DFT results

Calculations on a top Al atom (originally bonded to 6 F) carrying 1 OiPr (the surface has 1 F fewer) on (011̄2) surface of α-AlF₃ at its hexacoordinate site (1.92 nm² cell) with r²SCAN+rVV10 yield a Bader charge of the Al atom of 2.65 e, a total Bader charge on the ligands of -0.80 e, an outward shift of the Al atom of 0.02 Å, a length of the shortest bond between Al and a surface atom of 1.85 Å and a number of surface bonds retained by the Al atom of 4.